{"compound": "BaCu9Si4", "space_group": "I4/mcm", "system": "ion: Cu, by: vacancy, directions: 1", "method": "a learned potential (on structures that it relaxed and DFT didn't)", "MLIP migration energy for vacancy-mediated Cu diffusion along the most favorable pathway [eV]": 1.46}